* otherwise H-terminated Si(110), band of the bend of H bonded to two Si (one mode per cell) at the reacting site after the step SiH3* → SiH* + H2(g) (at two bonded surface atoms (Ge-SiH3 and Ge-H)), 1.3 nm² surface cell: r2SCAN+rVV10 (remark: not checked against measurements; this method's intensities are noisy on Si and Ge, and weak ones by twofold or more; the product may have lower forms) infrared intensity (per cell, field normal to the surface) 1.8 km/mol
* reaction [Ni(H$_{2}$O)$_{6}$]²⁺ + C$_{6}$H$_{4}$N$_{3}$⁻ ⇌ [Ni(C$_{6}$H$_{4}$N$_{3}$)(H$_{2}$O)$_{5}$]⁺ + H$_{2}$O in aqueous solution, ligand, in any protonation state: benzotriazole: ωB97M-V/SMD//B3LYP-D4 with no outer waters (remark: this method missed its lab check; the method's mean absolute error on like measurements is 8.1 log units) log10 of the binding constant at 25 °C 7.7, standard Gibbs energy of reaction at 25 °C -44.0 kJ/mol
* NH$_{2}$/NH-terminated β-Si$_{3}$N$_{4}$(0001) (6.0 NH$_{2}$/nm², 6.0 NH/nm²), etch step (*N)2(*NH)SiH + HF(g) + H2O(g) → (*N)2SiHF···*NH2 + H2O(g) (HF adding across the Si-N back bond (to *NH), with H2O as the proton's relay), cell area 1.50 nm²: HSE06-D3(BJ)//r2SCAN+rVV10 lowest unoccupied level of the slab (after the step, with any gaseous product gone, relative to vacuum) -0.77 eV
* −3.0% biaxially strained clean GaN(10-10), neutral C atom on N's site, 1.24 nm² supercell: r2SCAN+rVV10 (remark: this method missed its lab check) segregation energy from the sixth atomic layer to the top atomic layer (negative if favourable) -0.62 eV, segregation energy from the sixth atomic layer to the second atomic layer (negative if favourable) -0.43 eV, segregation energy from the sixth atomic layer to the third atomic layer (negative if favourable) -0.09 eV, segregation energy from the sixth atomic layer to the fourth atomic layer (negative if favourable) -0.04 eV
* CuAl2 (I4/mcm), free-standing 1.84 nm thick (110) film, 17 atomic layers, both faces Al-terminated and cut 1.35 Å above the next Al layer, with 4.9 H atoms/nm² adsorbed in an ordered layer on the top face, 300 K, current along [001]: RPBE on rescaled r2SCAN geometries (remark: not checked against measurements) ballistic conductance per width (Fermi level shifted by -0.2 eV) 16.3 G₀/nm, ballistic conductance per width (Fermi level shifted by -0.1 eV) 16.7 G₀/nm, ballistic conductance per width (Fermi level shifted by +0.1 eV) 17.2 G₀/nm, ballistic conductance per width (Fermi level shifted by +0.2 eV) 16.0 G₀/nm
* bare Ru(0001), N atom (in C4H12N2Si; bonded to 2 C and Si) of reacted SiH2(NMe2)2 (split into C4H13N2Si (on Ru) and H (on Ru)), coverage 0.99 per nm²: r2SCAN+rVV10 (remark: other products may be lower) bond length N-C 1.46 Å, bond length N-Si 1.73 Å, height above the adsorbate-free surface's top heavy atom 3.4 Å
* indium gallium oxide (amorphous, 1 In per 5 Ga), Ga atom (bonded to 5 O; 3.55 Å from the defect) at interstitial H (charge -1; as a hydroxyl; nearest metals Ga at 2.4 Å, Ga at 2.7 Å, In at 2.7 Å, Ga at 2.9 Å and Ga at 3.6 Å): DFT-r2SCAN (remark: such values missed their lab check; a learned potential made the glass; metals trap two of the electrons, and in HSE06 such forms are almost never as stable as charge +1; includes a lasting rearrangement of the glass) quadrupole coupling C_Q of ⁷¹Ga -10.5 MHz, field-gradient asymmetry η 0.73
* amorphous Ga-Zn oxide (Ga:Zn = 2:1), Ga atom (bonded to 4 O; 3.83 Å from the defect) at an O vacancy (charge +2; the missing O was bonded to 3 Ga; nearest metals Ga at 2.2 Å, Ga at 2.2 Å, Ga at 2.8 Å, Ga at 3.3 Å and Zn at 3.4 Å): DFT-r2SCAN (remark: such values missed their lab check; a learned potential made the glass; includes a lasting rearrangement of the glass) quadrupole coupling C_Q of ⁷¹Ga -10.4 MHz, field-gradient asymmetry η 0.78
* bare Mo(110) versus dried amorphous SiO2, with strained, exposed Si and 1.4 free OH per nm², initial uptake of MoCl5 after the inhibitor aniline (100 Pa; a full layer wherever it stays), partial pressure of the precursor: 10 Pa: transition-state theory on r2SCAN+rVV10 (no better than guessing on published processes) (remark: this method missed its lab check on sticking probabilities; first steps on ideal surfaces, not a film's selectivity; one patch of a glass that a learned potential made; the limits are for a further step that takes 1 s or no time; the slab has a lower form; this approach missed its lab check on selectivity; uptake on dried SiO2 is rough) lower limit of log10 of the uptake rate on Mo(110) over that on dried SiO2 (400 °C) -1.8, lower limit of log10 of the uptake rate on Mo(110) over that on dried SiO2 (550 °C) -2.3, upper limit of log10 of the uptake rate on Mo(110) over that on dried SiO2 (400 °C) 0.0, upper limit of log10 of the uptake rate on Mo(110) over that on dried SiO2 (550 °C) 0.0
* hydroxylated monoclinic ZrO$_{2}$(-111) with 4.5 bridging OH nm⁻², reaction O-H* + Zr(NMe2)4 → O-Zr(NMe2)3* + HNMe2 (Zr(NMe2)4 = tetrakis(dimethylamido)zirconium) at a full inhibitor layer of bis(dimethylamino)dimethylsilane (bound by SiMe2(NMe2)2 + H* → SiC4H12N* + C2H7N; 2.3 per nm²), lateral cell area 1.33 nm², under 10 Pa of gas: transition-state theory on rev-vdW-DF2//r2SCAN+rVV10 (remark: not checked against measurements; from a constrained structure, not a true saddle; the reference layer relaxed to a lower form; with estimated vibrations) log10 of the rate constant of the reaction from the adsorbed state in s⁻¹ (250 °C) -44.4
* a-In–Ga–Zn–O with cation ratio In:Ga:Zn = 1:3:6, O atom (bonded to 1 In and 2 Zn; 3.23 Å from the defect) at an O vacancy (charge 0; the missing O was bonded to 2 Ga and 1 Zn; nearest metals Ga at 1.3 Å, Ga at 1.3 Å, Zn at 3.0 Å, Zn at 3.0 Å and Zn at 3.5 Å): LAK on r2SCAN geometries (remark: such values missed their lab check; a learned potential made the glass; includes a lasting rearrangement of the glass) quadrupole coupling C_Q of ¹⁷O 4.50 MHz
* gas-phase reaction Ge(OiPr)4 → Ge(OH)(OiPr)3 + propene: r2SCAN-D4//PBE0-D3(BJ) (remark: not checked against measurements) reaction enthalpy at 298 K 67.1 kJ/mol